First-principles data

| Crystal | Symmetry | System | Theory | Theoretical smallest direct gap [eV] |
|---|---|---|---|---|
| WMoSe2Te2 | P3m1 | +2.25% shear strain between [11-20] and [0001] | GW (G0W0@PBE) | 1.567 |